Simulation summary

[r2SCAN+U] delafossite CuAlO2 (space group R-3m): density = 5.14 g/cc [experimental value: density = 5.104 g/cm³ (rhombohedral, X-ray)]
[r2SCAN+rVV10] Ba2LaBiO6 (space group C2/m): density = 7.07 g/cc, ΔE vs. competing phases = -67 meV per atom, cohesion energy = 5.48 eV/atom
[r2SCAN+D4] (PCl4)(ICl2) (space group P-421m): density = 2.49 g/cc, ΔE vs. competing phases = -23 meV per atom [experimental value: density = 2.53 g/cm³ (tetragonal, single crystal, X-ray density from lattice constants, X-ray diffraction)]
[DFT (r2SCAN)] BaAl(BO3)F2 (space group P63/m): density = 4.47 g/cc, ΔE vs. competing phases = -21 meV per atom, cohesion energy = 6.21 eV/atom